DFT results

With rev-vdW-DF2, we obtain for Hf(CH3O)(MeCp)(CH3) adsorbed on Hf/N-terminated HfN(100) a shortest bond from adsorbate Hf to surface N of 2.22 Å, a shortest bond from adsorbate Hf to surface Hf of 3.15 Å, a shortest bond from adsorbate C to surface Hf of 2.54 Å, a shortest bond from adsorbate H to surface Hf of 2.22 Å, a shortest bond from adsorbate O to surface Hf of 2.14 Å and a longest Hf-C bond length within the adsorbate of 2.52 Å.